CaIrSn [P4/nmm, #129], +3% biaxial strain in the (001) plane by GGA-PBEsol → lowest Γ-point phonon frequency excluding acoustic modes (imaginary reported as negative) 75.79 cm-1